Calculated properties

When a near-interface O vacancy in a-Al2O3/β-Ga2O3(-201) (3.1 Å into the β-Ga2O3 from interface 2, at a site bonded to 3 Ga) is calculated with r2SCAN (remark: one site in one model; the same calculation in HSE06 missed its lab check), the ε(+2/0) − E_VBM(β-Ga2O3) is 2.38 eV.